| compound | symmetry | system | method | remark | result |
|---|---|---|---|---|---|
| HfTa2C3 | P-3m1 | - | MACE-MPA-0 (machine-learned potential) | without LO-TO splitting | ω_max(Γ) 574 cm⁻¹ |
| cubic Sr2CdH6 | Fm-3m | - | PET-OMAD-S (machine-learned potential) | - | formation energy per atom -0.30 eV per atom |
| cubic BaSr3O4 | Pm-3m | at 6 GPa | r²SCAN | - | unit-cell edge length a 5.173 Å; density 5.568 g/cm^3; mean nearest-neighbour distance 2.587 Å; smallest first-neighbour distance of strontium 2.587 Å; largest Sr–ligand distance in the first coordination shell 2.587 Å; change in cell volume -5.808 % |
| YLuZrP3 | Cmcm | - | MS-B86bl | - | DOS near EF (about ±0.4 eV) 0.259 states/eV per atom |